Simulation summary

With r2SCAN+rVV10, we obtain for the ligand transfer Cl* + HBr → Br* + HCl, which hands Br to a top Hf atom (originally bonded to 4 O and 3 Cl) on chlorinated (-111)-oriented slab of monoclinic HfO2 with 9.2 × 10¹⁴ chlorine atoms per cm² (lateral cell area of 1.31 nm²) (remark: not checked against measurements; a far lower form of the product probably exists; includes the strain of a crowded layer) a reaction energy (from the separated reactants to the separated products) of 0.05 eV, a reaction energy (from the separated reactants to the adsorbed products, before desorption) of -0.19 eV and a desorption energy of the gaseous product of 0.24 eV.

Calculations on an O atom (neighbours Ga at 1.91 Å (which has 3 O), Zn at 2.06 Å (4 O), In at 2.11 Å (5 O), In at 2.34 Å (6 O); 3.21 Å from the defect) at interstitial H (charge -1; as H on metal; nearest metals Ga at 1.6 Å, Zn at 1.8 Å, In at 2.5 Å, Zn at 2.7 Å and Ga at 3.1 Å) in amorphous In-Ga-Zn oxide (In:Ga:Zn = 4:1:1) with r2SCAN ΔSCF (remark: not checked against measurements; a learned potential made the glass; usually not the lowest form at this charge; includes a lasting rearrangement of the glass; without the cell's charged background, about 0.2 eV higher per unit of positive charge) yield a core-level O 1s binding-energy shift (relative to its element's mean in the defect-free film) of 0.35 eV.

With detailed balance with unit sticking on rev-vdW-DF2, we obtain for Al(N(CH3)2)2Cl adsorbed on Al-terminated D023-ZrAl3(110) (remark: this method missed its lab check on binding energies) a log10 of the desorption rate constant in s⁻¹ (200 °C) of -11.4, a log10 of the desorption rate constant in s⁻¹ (300 °C) of -5.9 and a log10 of the desorption rate constant in s⁻¹ (400 °C) of -2.2.

Calculations on a pair made of an oxygen substitutional on arsenic and a zinc substitutional on gallium (O_As–Zn_Ga) in zinc-blende AsGa [F-43m] (charge 0, C3v symmetry, local vibrational mode: the highest of 2, 2-fold degenerate) with DFT-r2SCAN yield a share of the mode's kinetic energy (on the defect's O) of 0.92, a share of the mode's kinetic energy (on a Ga 2.02 Å from the defect's O, the highest in share of 3 such) of 0.02, a share of the mode's kinetic energy (on a Ga 2.02 Å from the defect's O, the 2nd highest in share of 3 such) of 0.02 and a share of the mode's kinetic energy (on a Ga 2.02 Å from the defect's O, the 3rd highest in share of 3 such) of 0.02.

With DFT-HSE06, we obtain for a pair made of a substitutional bismuth dopant and a substitutional sulfur dopant (Bi_Ge–S_Ge) in Ge-I (at the measured lattice, charge 0, spin 1/2, about Cs symmetry, nucleus: Bi with 3 Ge at 2.69 to 2.72 Å, part of the defect, 3.58 Å from the atom with the most spin) (remark: this charge is never the stable one; sensitive to the k-mesh; the isotropic part lacks core polarization) a principal ²⁰⁹Bi hyperfine value (smallest in size) of 287 MHz, a principal ²⁰⁹Bi hyperfine value (middle in size) of 307 MHz and a principal ²⁰⁹Bi hyperfine value (largest in size) of 319 MHz.

Calculations on an O atom (bonded to 2 In and 2 Zn at 1.94 to 2.29 Å) in amorphous multicomponent oxide with In, Ga and Zn cations in a mole ratio of 3:1:1 (pristine, quenched model 6) with LAK on r2SCAN geometries (remark: such values missed their lab check; a learned potential made the glass) yield a quadrupole coupling C_Q of ¹⁷O of -1.50 MHz.

With r2SCAN with HSE06 band edges, we obtain for a cobalt interstitial (Co_i) in rhombohedral BaO3Ti (under the most favourable growth conditions for the dopant, Δμ_Co = 0 eV relative to the elemental phase) (remark: a lower state may be missing; not checked against measurements) a formation energy with Fermi level at valence band top (charge +5) of -4.20 eV, a formation energy with Fermi level at valence band top (charge +4) of -4.62 eV, a formation energy with Fermi level at valence band top (charge +3) of -3.84 eV, a formation energy with Fermi level at valence band top (charge +2) of -1.96 eV, a formation energy with Fermi level at valence band top (charge +1) of 0.93 eV and a formation energy with Fermi level at valence band top (charge -1) of 8.39 eV.

With r2SCAN on rescaled RPBE geometries, we obtain for an iodine interstitial (I_i) in cubic Ni [Fm-3m] (FM, another low-lying configuration, I replaces one Ni and ejects it, 13-fold Ni coordination of I, host Ni off-lattice, 0.00 Å from the nearest perfect-lattice Ni site) (remark: not checked against measurements; the lowest interstitial has a host atom off its site, which may take a high barrier to reach; the small cell strains the interstitial, raising its energy; this functional tends to overestimate metals' moments) a relative energy (above RPBE's most stable site, which has I next to 12 Ni, host Ni displaced off the lattice sites; without zero-point energy) of 0.00 eV.

With r2SCAN+rVV10, we obtain for a (001) superlattice of anatase TiO2 and SnO2 (1 and 1 cation planes in turn, stress-free, space group I-4m2, the ideal anatase cell's axes a ≤ b) (remark: this method missed its lab check) a soft-mode share of the ionic permittivity along a of 0.72 and a soft-mode share of the ionic permittivity along b of 0.72.

Calculations on the etch step (*CH2)2(*O)SiF + HF(g) + NH3(g) → (*CH2)2SiF2 + *OH + NH3(g) (HF breaking the Si-O back bond, with NH3 as the proton's relay; CH2 in place of two of the site's O neighbours) on hydroxylated α-cristobalite SiO2(101) (4.9 OH/nm², single silanols) (periodic slab with a lateral area of 1.63 nm²) with transition-state theory on HSE06-D3(BJ)//r2SCAN+rVV10 (remark: r2SCAN+rVV10 missed its lab check on barriers) yield a log10 of the rate constant of crossing the barrier in s⁻¹ (from the adsorbed state, 25 °C) of -19.2, a log10 of the rate constant of crossing the barrier in s⁻¹ (from the adsorbed state, 250 °C) of -6.5 and a log10 of the rate constant of crossing the barrier in s⁻¹ (from the adsorbed state, 600 °C) of 0.2.

With ωB97M-V/SMD//B3LYP-D4, we obtain for the rupture of the Si–N linkage upon HF2⁻ attack on Si(NH2)2(OH)–NHSiH3 (a molecular model of silicon nitride) in aqueous media (with 6 extra explicit water molecules and 1 M etchant, via an associative route) (remark: this method missed its lab check) an electronic energy of the reactant complex relative to the separated reactants of -55.5 kJ/mol, an electronic energy of the first transition state relative to the separated reactants (Si-F forms) of -48.4 kJ/mol, an electronic energy of the first intermediate relative to the separated reactants (adduct) of -106.8 kJ/mol, an electronic energy of the second transition state relative to the separated reactants (3 H transfers) of -23.8 kJ/mol, an electronic energy of the second intermediate relative to the separated reactants (adduct) of -60.6 kJ/mol and an electronic energy of the third transition state relative to the separated reactants (Si-N breaks) of -50.8 kJ/mol.

Calculations on the reaction HCOOH* → HCO* + OH* on Ru(0001) precovered with 1.9 chd per nm² (1.59 nm² cell, chd: 1,3-cyclohexadiene) with harmonic transition-state theory on optB88-vdW//rev-vdW-DF2 (remark: the same calculation in rev-vdW-DF2 missed its lab check on clean surfaces' barriers; an adsorbed state may be short-lived) yield a log10 of the backward rate constant in s⁻¹ (300 °C, per site at unit coverages) of 5.0.

With r2SCAN+rVV10, we obtain for the reaction O-H* + LaCp3 → O-La(C5H5)2* + CpH (first ligand exchange) on hydroxylated α-Al2O3(0001) (15.3 bridging OH nm⁻²) (periodic cell with a 1.37 nm² cross section) a H-C distance at the transition state (a bond that the reaction forms) of 1.35 Å, a La-O distance at the transition state (a bond that the reaction forms) of 2.57 Å, a O-H distance at the transition state (a bond that the reaction breaks) of 1.36 Å, a La-C distance at the transition state (a bond that the reaction breaks, shortest of 5) of 2.83 Å, a La-C distance at the transition state (a bond that the reaction breaks, longest of 5) of 4.05 Å and a lower bound on the transition state's imaginary frequency of 1091 cm-1.

With rev-vdW-DF2, we obtain for parallel-stacked bilayer CaBr2 of CdI2 type with AbC–BcA layer sequence (site order: bottom to top, uppercase = anion) (remark: not checked against measurements) an interlayer shear mode of rigid layers of 14.8 cm-1 and an interlayer breathing mode of rigid layers of 28.7 cm-1.

Calculations on P_Si at the coincidence-site interface between C54 TiSi2(001) and bilayer graphene (most stable site, one solute atom per 0.59 nm², matched at 1:4 surface cells, rotated by 0.1°, graphene strained by -2.8% and -3.4%, with a the shortest axis and c the longest) with r2SCAN+rVV10 (remark: an idealized interface, with no sites tried inside the graphene) yield a shortest P-Si distance from the solute of 2.30 Å, a shortest P-Ti distance from the solute of 2.42 Å, a Bader charge of the P solute of -1.23 e and a Voronoi volume of the P solute of 18.6 Å³.

Calculations on an O atom (bonded to 3 Ga; 3.21 Å from the defect) at an O vacancy (charge +2; the missing O was bonded to 2 Ga; nearest metals Ga at 2.5 Å, Ga at 2.9 Å, Ga at 3.2 Å, Ga at 3.4 Å and Ga at 3.6 Å) in Ga2O3 (amorphous) with DFT-r2SCAN (remark: not checked against measurements; a learned potential made the glass; includes a lasting rearrangement of the glass; without the cell's charged background, about 0.2 eV higher per unit of positive charge; with the core hole its sign may differ) yield an initial-state O 1s binding-energy shift (relative to its element's mean in the defect-free film) of 0.31 eV and an initial-state O 1s binding-energy shift (relative to the same atom without the defect) of 0.44 eV.

Calculations on orthorhombic antipolar Hf0.5Zr0.5O2 (space group No. 61, Pbca) containing cerium on 12.5% of its cation sites (epitaxially strained to the (001) plane of the polar phase at 0% biaxial strain, in its own lowest-energy orientation, single Hf14Zr14Ce4O64 SQS) with r2SCAN+rVV10 yield a volume per cation site of 34.18 Å³ and a mean in-plane stress (positive if tensile) of -0.6 GPa.

With rev-vdW-DF2, we obtain for SiI2N(C(CH3)(NCH(CH3)2))(CH(CH3)2) adsorbed on Ni/Si-terminated NiSi(010) (axes b < a < c) (remark: some starts fell apart, so it may be short-lived) a N-Si bond length within the adsorbate of 1.73 Å and a longest Si-I bond length within the adsorbate of 2.65 Å.

With r2SCAN molecular dynamics, we obtain for the P PKA in cubic GaP [F-43m] (PKA bonded to 4 Ga, 144-atom supercell, 0 K, recoil along [0.75 0.4 1], 54° from the direction to a bonded neighbor, impact parameter 1.3 Å relative to the P atom 3.6 Å ahead) a farthest excursion of the struck atom (after a recoil of 6.91 eV) of 2.00 Å, a farthest excursion of the struck atom (after a recoil of 8.29 eV) of 2.23 Å, a farthest excursion of the struck atom (after a recoil of 9.95 eV) of 2.55 Å, a farthest excursion of the struck atom (after a recoil of 11.9 eV) of 3.60 Å, a farthest excursion of the struck atom (after a recoil of 13.1 eV) of 4.07 Å and a farthest excursion of the struck atom (after a recoil of 14.3 eV) of 4.54 Å.

Calculations on the band of the scissor of GeH2 bonded to Ge (mixed with the scissor of GeH2 bonded to two Ge; one mode per cell) at the reacting site after the step Ge2H6(g) → Ge2H5* + H* (at neighbouring atoms of two dimers in one row (bare Si and bare Ge)) on Si(001)-2×1 surface without adsorbates (lateral cell size 2.4 nm²) with r2SCAN+rVV10 (remark: not checked against measurements; the product may have lower forms) yield an infrared intensity (per cell, field normal to the surface) of 0.5 km/mol.

With DFT-r2SCAN, we obtain for C on O's site next to La on Hf's site in HfZrO4 [Pc] (polar orthorhombic phase, Hf and Zr in alternate (001) planes, charge +1, on the O site with 2 Hf at 2.12 to 2.24 Å and 2 Zr at 2.15 to 2.26 Å, atom: C with 2 O at 1.49 to 1.50 Å, 2 Zr at 2.16 to 2.36 Å, 1 Hf at 2.48 Å and 1 La at 2.77 Å, part of the defect) a Bader charge of C (ground state) of -0.10 e.

With RPBE//r2SCAN+rVV10, we obtain for the reaction Sn* + 4 F* + HBr(g) → Sn vacancy + SnF3Br(g) + HF(g) at a top Sn atom (originally bonded to 5 O and 1 F) on fluorinated (110) surface of rutile SnO2 bearing 9.3 F atoms per nm² (lateral cell area of 1.29 nm²) (remark: r2SCAN+rVV10 missed its lab check on which materials etch; sensitive to the slab's thickness) an overall reaction energy per atom removed of 2.08 eV.

Calculations on a slab model of the tetragonal ZrO2 (101) surface (P42/nmc, free-standing, 6 cation layers) (orientation given for a 3.6 × 3.6 × 5.2 Å bulk cell, uncapped, beryllium doping in the second cation plane, 1 Be in place of Zr with 1 oxygen vacancy per 45 Å² cell) with LDA on r2SCAN+rVV10 geometries (remark: not checked against measurements; the doped film is only metastable) yield a solution energy (taking up wurtzite BeO and giving off monoclinic ZrO2) of 1.685 eV per Be and a change on doping in the vacuum-level step (face near the dopants minus far face) of -0.85 eV.

With harmonic transition-state theory on optB88-vdW//rev-vdW-DF2, we obtain for the reaction Ru(chd)(CO)3* → Ru(cyclo[CH2CHCHCHCHCH])(CO)3* + H* on Al-terminated RuAl(100) precovered with 1.9 CH3CH(CH2)CH3 per nm² (1.61 nm² cell, chd: 1,3-cyclohexadiene) (remark: the same calculation in rev-vdW-DF2 missed its lab check on clean surfaces' barriers; any barrier to entering the layer is left out; may be too fast, as any rise to the separated fragments isn't counted) a log10 of the reaction probability per collision from the gas (300 °C, if the layer doesn't block it) of -0.5.